First-principles data

We ran rev-vdW-DF2 on the reaction Ni(tmeda)Cl* → Ni(tmeda)* + Cl* on Ni-terminated δ-Ni2Si(100) (axes b < a < c) (tmeda: tetramethylethylenediamine) and found that its breaking Ni-Cl bond distance at the TS is 2.65 Å, its TS imaginary mode frequency with a frozen slab (absolute value) is 59 cm-1, its net Bader charge on the adsorbate in the activated complex is -0.26 e and its ZPE(TS) − ZPE(reactant state) is 0.01 eV.